Calculated properties

r2SCAN gives an O vacancy near the interface of amorphous Al2O3 on amorphous SiO2 (0.6 Å into the amorphous Al2O3 from interface 1, at a site bonded to 1 Al + 1 Si) (remark: one site in one model; a lower structure may be missing; the same calculation in HSE06 missed its lab check) a (+2/0) charge transition level above the VBM of amorphous Al2O3 of 1.78 eV.